RPBE predicts that rock-salt germanium telluride (Fm-3m) has a DOS within ~0.4 eV of EF of 0.156 states/eV per atom.

DFT-r2SCAN gives a Fe-on-Ti substitution in MoTiSr2O6 (I4/m) (site fraction 1/4) a DOS within ~0.4 eV of EF of 0.262 states/eV per atom, a spin polarization near the Fermi level of 50.88 % and a maximum spin magnetic moment on a single atom of 3.625 μB.

DFT-PBEsol gives a neutral C vacancy (next to 2 Nb and 4 Ti) in TiNbCN (I-4m2) (32-atom cell) a DOS within ~0.4 eV of EF of 0.404 states/eV per atom.

DFT-r2SCAN gives a neutral Cu vacancy in CuInSn2O6 (R3) (40-atom cell) a DOS within ~0.4 eV of EF of 0.186 states/eV per atom.

PBE+rVV10L gives a substitutional Co impurity in hcp osmium (site fraction 1/36) a DOS within ~0.4 eV of EF of 0.637 states/eV per atom.

DFT-PBEsol gives an As-on-Sn substitution in A15 triniobium tin (site fraction 1/8) a DOS within ~0.4 eV of EF of 1.084 states/eV per atom.

DFT-PBEsol predicts that a C-on-N substitution (site 4 of 4) in Ti5Hf2N7 (C2/m) (7.14% C-doped) has a DOS within ~0.4 eV of EF of 0.370 states/eV per atom.

DFT-r2SCAN predicts that a C-on-N substitution in MoTiN2 (P-6m2) (site fraction 1/18) has a DOS within ~0.4 eV of EF of 0.312 states/eV per atom.